RPBE gives a 2-atom Ru cluster on TiN(111), with a full layer of O in the places of the next N, and H on one O in three (lowest-lying isomer found, unreacted with the support) (remark: the same calculation in r2SCAN+rVV10 missed its lab check; rests on an intact structure that is metastable against reacting with the surface; an idealized termination) a binding energy per atom against isolated adatoms (positive if bound) of 1.02 eV, an energy to detach one atom as an isolated adatom of 2.05 eV, an energy per atom relative to the bulk metal of 3.93 eV and a binding energy per atom against free atoms (positive if bound) of 2.05 eV.